{"formula": "Nb5Al", "sg": "Cmmm", "xc": "SevenNet-l3i5 (machine-learned potential)", "E_form [eV per atom]": -0.1}
{"formula": "Ca2Ni3Au", "sg": "R-3m", "xc": "hybrid DFT (HSE06)", "incompressibility [GPa]": 93}
{"formula": "La2RhPtGa6", "sg": "Amm2", "xc": "DFT (PBEsol)", "near-Fermi-level density of states (DOS, window half-width ≈ 0.4 eV) [states/eV per atom]": 0.524, "isotropic shear modulus μ (Hill approximation) [GPa]": 33.53, "modulus of elasticity (Hill average) [GPa]": 90.17, "frequency of the highest optical mode at Γ in the computed cell [cm⁻¹]": 254.9, "mixing energy relative to LaPtGa3 and LaRhGa3 in the I4mm structure [meV/atom]": 2.240, "VRH Poisson's ratio": 0.345}
{"formula": "VTaP2", "sg": "Pmc21", "xc": "DFT (PBEsol)", "E_form [eV per atom]": -0.9}